DFT results

a free-standing (112) film of 8 cation layers cut from tetragonal (P42/nmc) ZrO2, indexed on a 3.6 × 3.6 × 5.2 Å cell, with 1 HCl taken up on each face per 37 Å² cell
functional: one-shot HSE06 on r2SCAN+rVV10 orbitals and geometries
remark: not checked against measurements; it may have no barrier to the lower form; sensitive to the arrangement of H; only metastable; the k-mesh can miss a band edge
electron affinity χ referenced to the bulk CBM on the side with the higher vacuum level: 3.79 eV
χ (bulk CBM, lower-E_vac side): 3.55 eV

gas-phase dissociation Ni(MeCp)2⁻ → Ni(MeCp)⁻ + MeCp
functional: ωB97M-V//ωB97X-D3(BJ)
remark: not checked against measurements; a ground state's spin is unsure
dissociation energy at 0 K: 3.38 eV

polar Pca2₁ phase of Hf0.5Zr0.5O2 with 12.5 cat.% Lu and 12.5 cat.% Ta, stress-free, one quasi-random Hf12Zr12Lu4Ta4O64 cell
functional: r2SCAN+rVV10
mean Born effective charge on Lu atoms: 3.91 e
mean Born effective charge on Hf atoms: 5.26 e
mean Born effective charge on Zr atoms: 5.35 e
mean Born effective charge on Ta atoms: 6.26 e
mean Born effective charge on O atoms: -2.63 e

electron-induced dipolar dissociation of gaseous FeOCl2 into Cl⁻ and FeOCl⁺
functional: CCSD(T)//ωB97X-D3(BJ)
remark: not checked against measurements; some of this molecule's thresholds have a large triples correction; spin-contaminated
0 K thermochemical threshold energy: 9.15 eV

InGaZnO4 (amorphous, low density, 4.75 g/cm³), Zn atom (with a share of the trapped electrons; neighbours O at 1.96 and 1.97 Å; nearest metal Ga at 2.40 Å; 4.02 Å from the defect) at an O vacancy holding one H (charge -1; as H on metal; the missing O was bonded to 1 Ga and 3 Zn; nearest metals Ga at 1.7 Å, Zn at 1.8 Å, Zn at 2.1 Å, Ga at 3.7 Å and In at 3.7 Å)
functional: LAK on r2SCAN geometries
remark: such values missed their lab check; a learned potential made the glass; it may ionize in a larger cell; metals trap two of the electrons, and in HSE06 such forms are almost never as stable as charge +1
C_Q(⁶⁷Zn): 34.5 MHz
quadrupole asymmetry parameter η: 0.59

Ti vacancy in a stack of orthorhombic Hf0.5Zr0.5O2 between TiN(111) electrodes, in the electrode's outer plane at interface 1, at a site bonded to 3 N + 1 O + 1 Zr, 6.3×10¹³ per cm²
functional: HSE
remark: one site in one model; the defect moves or rebonds away from this site; includes another atom's leaving its site; includes a wider rearrangement of the stack; run without spin; a hybrid's energy for a metal is a doubtful reference; not checked against measurements
formation energy at the electrode's Fermi level (against hcp Ti): 0.87 eV

GaN (wurtzite), Be content 16.7% and Sn content 16.7% of cation sites, stress-free, one quasi-random Ga32Be8Sn8N48 cell
functional: r2SCAN+rVV10
effective coordination number of gallium: 4.0
mean interatomic distance from Ga to its bonded neighbors: 1.947 Å
effective coordination number of beryllium: 3.9
mean interatomic distance from Be to its bonded neighbors: 1.816 Å
effective coordination number of tin: 4.0
mean interatomic distance from Sn to its bonded neighbors: 2.045 Å

amorphous Ga-Zn oxide (Ga:Zn = 1:2), Zn atom (bonded to 4 O; 3.54 Å from the defect) at interstitial H (charge -1; as H on metal; nearest metals Zn at 1.7 Å, Zn at 1.7 Å, Zn at 2.8 Å, Ga at 2.8 Å and Zn at 3.1 Å)
functional: LAK on r2SCAN geometries
remark: such values missed their lab check; a learned potential made the glass; usually not the lowest form at this charge
C_Q(⁶⁷Zn): -20.0 MHz